Calculated properties

1. solid Zr(C6H8B)(C7H7) (C6H8B has SMILES CB1C=C[CH-]C=C1, C7H7 has SMILES C1=CC=C[CH-]C=C1), Pbca molecular crystal, 8 f.u. per primitive cell: rev-vdW-DF2 mean Zr-B bond length 2.664 Å, mean Zr-C bond length 2.427 Å, shortest intermolecular B-H contact 2.68 Å, shortest intermolecular C-H contact 2.67 Å, shortest intermolecular H-H contact 2.20 Å, shortest intermolecular Zr-C contact 4.27 Å